- amorphous Si₃N₄ surface with 4.3 NH₂ nm⁻² and 4.3 NH nm⁻², reaction [C2H3O2]* + MoO2Cl2 → Cl* + [C2H3O2]MoO2Cl at a full inhibitor layer of acetic acid (bound by AcOH + NH2* → C2H3O2* + NH3; 4.3 per nm²), less one molecule per cell,, 1.16 nm² supercell, gas pressure 10 Pa: transition-state theory on HSE06-D3(BJ)//r2SCAN+rVV10 (remark: not checked against measurements; from a constrained structure, not a true saddle; its edge-sharing tetrahedra may be unusually reactive; one patch of a glass that a learned potential made; the slab has a lower form; with estimated vibrations) log k (base 10, k in s⁻¹) for the surface reaction from the adsorbed state at 400 °C -1.3
- the aqueous cleavage of the Si-O bond of SiF3-OSi(OH)3 (a cluster model of SiO2) by water (helped by H3PO4), 3 further explicit waters, etchant at 1 mol/L, associative path: r2SCAN-D4/SMD//B3LYP-D4 (remark: this method missed its lab check; the change with temperature is unreliable) log10 of the Eyring rate constant per bond (s⁻¹) at 80 °C and 1 M etchant 5.7, log10 of the Eyring rate constant per bond (s⁻¹) at 160 °C and 1 M etchant 4.9
- polar orthorhombic ZrO₂ with Si substituting for 6.25% of the cations, (001) film, -3% biaxial strain, one Zr₃₀Si₂O₆₄ SQS: r²SCAN (remark: not checked against measurements) mean static relative permittivity at constant strain 24.4, out-of-plane static dielectric constant at fixed strain 28.3, mean electronic dielectric constant 4.97, static k value along the long a-axis at fixed strain 21.0, κ along b (static, fixed strain) 24.0, ε_c at fixed strain (static, polar axis) 28.3
- Ta₅P₃ in Pnma: RPBE//rev-vdW-DF2 (remark: not checked against measurements) E_form (from solid Ta and black phosphorus) -0.8 eV atom⁻¹
- alpha-quartz SiO2 in P3221, C on Si's site next to N on O's site, charge 0, spin 1/2, about C1 symmetry, nucleus: C with 3 O at 1.39 Å and 1 N at 1.43 Å, part of the defect, 1.43 Å from the atom with the most spin: r2SCAN on HSE06 geometries (remark: in a test radical the isotropic part was over 25% off the all-electron value) ¹³C Fermi contact term a -29.6 MHz, dipolar part of the ¹³C hyperfine interaction, (A∥ − A_iso)/2 2.00 MHz
- SiI3N(CH3)2 adsorbed on Si-terminated hexagonal MoSi2(10-11): detailed balance with unit sticking on optB88-vdW//rev-vdW-DF2 (remark: the same calculation in rev-vdW-DF2 missed its lab check on binding energies) log10(k_d/s⁻¹) for desorption at 200 °C 8.4, log10(k_d/s⁻¹) for desorption at 300 °C 10.1, log10(k_d/s⁻¹) for desorption at 400 °C 11.3
- HCO/Mo(321): optB88-vdW//rev-vdW-DF2 (remark: the same calculation in rev-vdW-DF2 missed its lab check) formation energy w.r.t. CH₄(g) + H₂O(g) + H₂(g) 0.16 eV
- 8-cation-layer unsupported (100) slab of anatase TiO₂ (space group I41/amd), 2×1 slab model with a 72 Å² cross section, 4 H₂O added to each of its two faces: r2SCAN+rVV10 (remark: not checked against measurements; sensitive to the arrangement of H; the k-mesh can miss a band edge) E_vac − E_CBM(bulk) averaged over both faces 4.14 eV